formula, space group, method, remark, net magnetization [μ_B/atom]
Ba2Si, P63/mmc, GGA-PBE, -, 0.00
Ba4Ge15Si8, Pm-3n, r²SCAN, -, 0.00
Ba2LaRuO6, C2/m, r²SCAN, -, 0.00
Cs2AlH2(BH4), Cmcm, r²SCAN, -, 0.00
tialite (Al2TiO5), -, HSE, -, 0.00
K2AuAs, P-3m1, r2SCAN+rVV10, -, 0.00
hexagonal KLaF4, P-6, r²SCAN, -, 0.00
BaP3, C2/m, r2SCAN+rVV10, -, 0.00
D024 HfPt3, P63/mmc, r²SCAN, -, 0.00
CrSb3, Im-3, r²SCAN, the magnetic order is undecided, 0.75
Cs2SnBr2Cl2, I4/mmm, r2SCAN+rVV10, -, 0.00
Cs4Ni3O7, C2, r2SCAN+U, the magnetic order is undecided, 0.14